r2SCAN-D4/SMD//B3LYP-D4 gives aqueous-phase silicon–nitrogen bond scission by H2F3⁻ in silicon oxynitride modeled as the Si(OSiH3)2(NH2)-NHSiH3 cluster (associative pathway, 3 additional explicit waters, etchant concentration 1 mol/L) (remark: this method missed its lab check; in ωB97M-V/SMD it lies below a neighboring minimum, so is no barrier from that side) a Gibbs free energy of the second transition state (H transfer) relative to the separated reactants at 25 °C of -28.5 kJ/mol. r2SCAN-D4//ωB97X-D3(BJ) gives the product complex of the gas-phase protolysis W((CH3)3CN)2(N(CH3)2)2 + HI → W((CH3)3CN)2(N(CH3)2)I + HN(CH3)2 (spin multiplicity 1) (remark: not checked against measurements) a H_rel (298 K, separated reactants as zero) of -125.6 kJ/mol. rev-vdW-DF2 gives outward O diffusion at Pt(111) (θ_O = 14.8 nm⁻² (7 atoms/cell), least-bound atom, IS: lowest minimum at depth 2.15–4.3 Å, FS: lowest subsurface minimum at depth ≤ 2.15 Å, rest of the adlayer still adsorbed) (remark: not checked against measurements; metastable, as a structure with a displaced host atom lies lower; the saddle leads to a state with a displaced host atom; not the effective barrier, as the route passes a lower minimum that would trap the atom) a saddle-point energy relative to the initial site, ZPE not included of 0.60 eV. RPBE//rev-vdW-DF2 predicts that the reaction Cu(dmap)2* → Cu(CH3N(CH3)CH2C(CH3)O)(dmap)* + H* on Al-terminated θ-CuAl2(001) precovered with 15.9 Al per nm² (1.83 nm² cell, dmap: 1-dimethylamino-2-propoxide) (remark: the clean surface was searched harder than the layer; it binds differently on the clean surface) has a ΔETS relative to the clean surface (gas-phase reference for both) of 0.21 eV. RPBE//rev-vdW-DF2 gives atomic N adsorbed on Ru(0001) precovered with 1.3 dmbd per nm² (1.59 nm² cell, dmbd: 2,3-dimethylbutadiene) (remark: the same calculation in rev-vdW-DF2 missed its lab check on clean surfaces; the clean surface's cell may differ in width) a change in adsorption energy relative to the clean surface (positive = weaker binding) of -0.05 eV. rev-vdW-DF2//r2SCAN+rVV10 predicts that the reaction SiH2CH3* + H* → SiH2* + CH4(g) (elimination from an adsorbed fragment; the group's CH3 leaves with the other site's H) at the two atoms of one dimer (Ge-SiH2CH3 and Ge-H) on H-terminated Ge(001)-(2×1) except at the reaction site (2.56 nm² slab cell) (remark: not checked against measurements) has a reaction energy to separated products at the most favorable site found of 0.86 eV. RPBE//rev-vdW-DF2 gives the reaction ZrHCpCl2* + H* → ZrCpCl2* + H2* on Al-terminated D023-ZrAl3(110) (remark: this method puts whole depositions too far uphill) a ΔrE for separately adsorbed species of 0.51 eV. r2SCAN+rVV10 predicts that one Ne atom in Ga2O3 glass (at one cell's bottleneck, in a ring of 5 Ga and 5 O atoms, centred 1.47 Å from the nearest atom of the undisturbed glass, closest contact Ne to O 2.34 Å) (remark: not checked against measurements; a learned potential made the glass; bonds of the glass change) has a percolation barrier for permeation through the glass, measured from the free gas of 2.03 eV, an activation energy for diffusion, from the most stable site to the top of the easiest path through the glass of 1.69 eV and a zero-point vibrational energy correction to the permeation barrier height of 0.04 eV.